| compound | symmetry | theory | result |
|---|---|---|---|
| rhombohedral Li2MnSnCl6 | R3 | r2SCAN+U | average Bader volume per Li atom 3.8 Å³; average Bader volume per Mn atom 11.7 Å³; average Bader volume per Sn atom 22.4 Å³; average Bader volume per Cl atom 30.7 Å³ |
| monoclinic Ba3Sr2Pd3 | Cm | DFT-r2SCAN | average Bader volume per Ba atom 39.8 Å³; average Bader volume per Sr atom 34.9 Å³; average Bader volume per Pd atom 49.6 Å³ |